amorphous Ga-Zn oxide (Ga:Zn = 2:1), defect-free
functional: HSE06 ΔSCF on r2SCAN geometries
remark: such values missed their lab check; a learned potential made the glass
change in the mean binding-energy difference O 1s less Ga 2p (relative to crystalline β-Ga2O3, mean over 8 quenched samples): -0.10 eV
change in the mean binding-energy difference O 1s less Ga 2p (relative to crystalline β-Ga2O3, lowest of 8 quenched samples): -0.18 eV
change in the mean binding-energy difference O 1s less Ga 2p (relative to crystalline β-Ga2O3, highest of 8 quenched samples): -0.06 eV
scatter (1σ) of the change in the mean binding-energy difference O 1s less Ga 2p (over 8 quenched samples): 0.04 eV
change in the mean binding-energy difference O 1s less Zn 2p (relative to crystalline ZnO, mean over 8 quenched samples): -0.02 eV
change in the mean binding-energy difference O 1s less Zn 2p (relative to crystalline ZnO, lowest of 8 quenched samples): -0.10 eV